r²SCAN+rVV10 run on hydroxylated α-cristobalite SiO₂(101) (single silanols, 4.9 OH/nm²), band of the antisymmetric N-C stretch of CH3 bonded to N (mixed with the rock of CH3 bonded to N; 2 modes per cell) at the reacting site after the step O-SiMe3* + SiH(NMe2)3 → O-SiH(NMe2)2* + SiMe3(NMe2) (earlier: SiMe3(NMe2) binds at O-H and loses NMe2 as HNMe2), supercell cross-section 1.6 nm² (remark: not checked against measurements; the product may have lower forms) finished: per-cell infrared absorption intensity for light polarized normal to the surface = 18 km/mol